[r2SCAN with a full core hole] amorphous Ga-Zn oxide (Ga:Zn = 5:1), O atom (neighbours Ga at 1.82 Å (which has 4 O), Ga at 1.91 Å (5 O), Ga at 2.01 Å (6 O)), defect-free, quenched sample 7, 1 eV broadening, energy scale calibrated to ZnO's measured peak (remark: not checked against measurements; a learned potential made the glass): O K-edge absorption cross section at the 1st of 2 peaks = 1.07 Mb, σ_peak (O K-edge, 2nd of 2 peaks) = 1.01 Mb
[HSE06 on r2SCAN geometries] amorphous mixed oxide of indium, gallium and zinc in the atomic proportions 2:3:1, Ga atom (neighbours O at 1.84, 1.87 and 1.98 Å; nearest metal Zn at 2.62 Å; 2.44 Å from the defect) with the most spin in its sphere at an O vacancy holding one H (charge 0; as H on metal; the missing O was bonded to 3 In; nearest metals In at 2.0 Å, In at 2.1 Å, Ga at 2.4 Å, In at 2.6 Å and Ga at 3.1 Å) (remark: not checked against measurements; a learned potential made the glass; it may ionize in a larger cell; this method's Ga and In couplings were 30 to 70% too small in two measured radicals; the isotropic part lacks core polarization; this form is never the stable one in HSE06): isotropic hyperfine coupling a_iso of gallium-69 = 2889 MHz, principal value of A(⁶⁹Ga) with the smallest magnitude = 2810 MHz, intermediate-magnitude principal component of the gallium-69 hyperfine interaction = 2814 MHz, ⁶⁹Ga HFC tensor principal value of greatest magnitude = 3044 MHz
[r2SCAN ΔSCF on r2SCAN+rVV10 geometries] bare TiN(100) surface, C atom (bonded to 3 H and Al) of intact adsorbed AlMeCl2, areal coverage of 0.86 per square nanometer (remark: its lab check passed, but had no case like this): C 1s core-level binding energy relative to EF (calibrated against one experimental peak) = 284.58 eV
[HSE06 on r2SCAN+rVV10 geometries] Hf₀.₅Zr₀.₅O₂ (polar orthorhombic Pca2₁) doped with Eu on 12.5% of the cation sublattice and charge-balanced by vacancies on 3.12% of O sites, fully relaxed, one Hf₁₄Zr₁₄Eu₄O₆₂ SQS, uniform switching through the tetragonal P4_2/nmc structure (remark: not checked against measurements; the tetragonal structure is distorted; the reversed state isn't stable): Eb to reach the tetragonal phase = 24.5 meV per formula unit
[harmonic transition-state theory on rev-vdW-DF2] the reaction Rh(acac)(cod)* → Rh(CH3C(O)CHC(CH2)O)(cod)* + H* on Rh(100), acac: acetylacetonate, cod: 1,5-cyclooctadiene (remark: this method missed its lab check on barriers; a bond is so stretched that an adsorbate may be little more than its pieces): log10(k_rev/s⁻¹) at 300 °C, per site at unit coverages = 4.3
[PBEsol on HSE06 geometries] ordered Hf₀.₅Zr₀.₅O₂ [Pc, No. 7], nearest-neighbor Ga(Hf)–Va(O) pair, polar orthorhombic phase, Hf and Zr in alternate (001) planes, charge +2, spin 1/2, on the O site with 2 Hf and 1 Zr at a mean 2.11 Å, about C1 symmetry, nucleus: Ga with 5 O at 1.88 to 2.12 Å, part of the defect, 2.01 Å from the atom with the most spin (remark: the sign means little, as η is near 1): ⁶⁹Ga quadrupole coupling constant = 15.9 MHz
[DD-r2SCAN] rutile (TiO₂), Os(Ti) defect, total magnetization (μB): 0 for q = +4, 1 for q = +3 (remark: an unsure charge correction; depends on the cell's size; the host also self-traps holes; such barriers missed their lab check, and real ones can be far lower): classical h⁺ capture barrier (CCD curve crossing, q_initial = +3) = 0.00 eV, Marcus barrier for valence-band hole capture by the +3 charge state = 0.00 eV
[r2SCAN+rVV10] Ru(101̄0) with 1.1 Cl/nm² on the terrace, etch step *RuO2 + *Cl → RuO2Cl(g) (the Ru is an adatom, and takes Cl from the terrace), 0.92 nm^2 surface supercell (remark: not checked against measurements; r2SCAN+rVV10's magnetism here may be an artefact; the open-shell product is less sure): overall barrier including desorption (largest rise from any state to a later one) = 7.20 eV